Calculated properties

Q: What does PBEsol give for P$_{2}$Se$_{5}$ [#43]?
A: The conduction-band effective mass is 0.50 m_e.

Task: estimate the Stillinger-Weber (force field) result for Cd$_{4}$Hg$_{4}$Te$_{7}$Se [#156] (+2.4% (10$\bar{1}$0) biaxial strain, out-of-plane dimension fixed).
Answer: strain energy per atom 11.47 meV/atom and average in-plane stress (σ$_{xx}$ + σ$_{yy}$)/2 (tensile > 0) 2.220 GPa

Q: What does LAK give for Sr$_{2}$ZrSnO$_{6}$ [#127] (remark: doubtful)?
A: The directional harmonic mean hole mass ⟨1/m$_{h}$*⟩⁻¹ is 2.269 m_e.

Task: estimate the SCAN result for CoMnSb [#119] (remark: not the ground state; doubtful: it includes the strain energy of another functional's geometry).
Answer: formation energy -0.15 eV per atom